With DFT-HSE06, we obtain for an N vacancy with added 2 H near the interface of pseudomorphic Al0.25Ga0.75N on GaN(0001) (1.6 Å into the GaN from interface 1, the Ga face, (0001), of GaN against Al0.25Ga0.75N) (remark: one site in one model; not checked against measurements) a passivation energy referenced to molecular H2 (negative = exothermic, EF at mid-gap of GaN) of 0.36 eV.
Calculations on W on Ga's site with added H near the interface of amorphous SiO2 on β-Ga2O3(-201) (2.6 Å into the β-Ga2O3 from interface 1) with HISS (remark: one site in one model; not checked against measurements) yield a passivation reaction energy (negative if exothermic) exchanging atoms with H2 molecules (Fermi level at mid-gap of β-Ga2O3) of -0.37 eV.
Calculations on C on O's site with added H near the interface of amorphous SiO2 on amorphous InGaZnO4 (2.5 Å into the amorphous InGaZnO4 from interface 2) with HISS (remark: one site in one model; includes a wider rearrangement of the stack; an unsure charge correction; the passivant doesn't stay bonded at the defect; not checked against measurements) yield a DFT reaction energy of passivation against H2 molecules, EF at mid-gap in amorphous InGaZnO4 (negative values exothermic) of -2.12 eV.
Calculations on Au_Si–H complex near the interface of HfO2/SiO2 on Si0.75Ge0.25(001) strained to Si (3.0 Å into the Si0.75Ge0.25 from interface 1, the upper (001) face of Si0.75Ge0.25 against SiO2) with DFT-HSE06 (remark: one site in one model; not checked against measurements) yield a passivation energy referenced to molecular H2 (negative = exothermic, EF at mid-gap of Si0.75Ge0.25) of 0.32 eV.
Calculations on V_O–H complex near the a-Hf0.5Zr0.5O2/a-SiO2 interface (1.2 Å into the amorphous Hf0.5Zr0.5O2 from interface 1) with DFT-HSE06 (remark: one site in one model; a nearby site is lower; a lower state of another sort isn't counted; a lower structure may be missing; the passivant doesn't stay bonded at the defect; includes a wider rearrangement of the stack; not checked against measurements) yield a DFT reaction energy of passivation against H2 molecules, EF at mid-gap in amorphous Hf0.5Zr0.5O2 (negative values exothermic) of -0.91 eV.
With HISS, we obtain for Mg on Ga's site with added H near the interface of amorphous HfO2 on amorphous InGaZnO4 (3.1 Å into the amorphous InGaZnO4 from interface 1) (remark: one site in one model; its depth differs with its charge; not checked against measurements) a DFT reaction energy of passivation against H2 molecules, EF at mid-gap in amorphous InGaZnO4 (negative values exothermic) of -2.72 eV.
With HISS, we obtain for an O vacancy decorated with 2 H atoms in the interfacial region of Si4O5N2 on Si(001) (0.6 Å into the Si from interface 2) (remark: one site in one model; a nearby site is lower; a lower state of another sort isn't counted; not checked against measurements) a reaction energy ΔE for passivation with a reservoir of H2 molecules (Fermi level in the middle of the silicon band gap, negative when exothermic) of -0.05 eV.
Calculations on a V_O–H complex near the SiO2/polar GaN interface (5.8 Å into the amorphous SiO2 from interface 1, the Ga face, (0001), of GaN against SiO2) with HISS (remark: one site in one model; the passivant doesn't stay bonded at the defect; the defect moves or rebonds away from this site; not checked against measurements) yield a passivation energy referenced to molecular H2 (negative = exothermic, EF at mid-gap of GaN) of -1.22 eV.
Calculations on In on Si's site with added H near the interface of SiO2 on Si(001) (model 3) (3.4 Å into the Si from interface 1) with HISS (remark: one site in one model; not checked against measurements) yield a reaction energy ΔE for passivation with a reservoir of H2 molecules (Fermi level in the middle of the silicon band gap, negative when exothermic) of 0.10 eV.
Calculations on a vacant O site with H introduced at the defect near the boundary between HfO2 and (001)-oriented Si (2.7 Å into the amorphous HfO2 from interface 1, the upper (001) face of Si against HfO2) with HISS (remark: one site in one model; a nearby site is lower; a lower state of another sort isn't counted; a lower structure may be missing; not checked against measurements) yield a reaction energy ΔE for passivation with a reservoir of H2 molecules (Fermi level in the middle of the silicon band gap, negative when exothermic) of -0.26 eV.
With DFT-HSE06, we obtain for a nitrogen dangling bond with three Ga neighbours plus an added H atom, near the interface of Si3N4 grown on the polar faces of GaN (1.0 Å into the GaN from interface 2, the N face, (000-1), of GaN against Si3N4) (remark: one site in one model; a lower structure may be missing; not checked against measurements) a passivation energy referenced to molecular H2 (negative = exothermic, EF at mid-gap of GaN) of -2.31 eV.
Calculations on Pt on Si's site with added H near the interface of Si3N4 on Si(001) (3.9 Å into the Si from interface 1) with DFT-r2SCAN (remark: one site in one model; not checked against measurements) yield a reaction energy ΔE for passivation with a reservoir of H2 molecules (Fermi level in the middle of the silicon band gap, negative when exothermic) of 0.25 eV.